| Compound | Space group | Theory | Result |
|---|---|---|---|
| Nd₂GeS | C2/c | DFT-r2SCAN | average volume per atom 26.2 Å^3/atom |
| Al₁₈Ni₉FeMn₈(101̄) slab | C2/m | DFT-r2SCAN | workfunction 4.54 eV |